Calculated properties

With ωB97M-V/SMD//B3LYP-D4, we obtain for the first TS of the aqueous GeH2(OH)-TeGeH3 + HF reaction (Ge-Te bond breaking, cluster model of GeTe) (3 further explicit waters, etchant at 1 mol/L, associative path; at this point: Ge-F forms and 2 H transfers) a Wiberg bond order between the central Ge and the leaving Te of 0.77, an IAO-derived charge of the germanium center of 0.88 e, an IAO partial charge of the leaving tellurium atom of -0.38 e and a WBI(Ge–F, forming) of 0.26.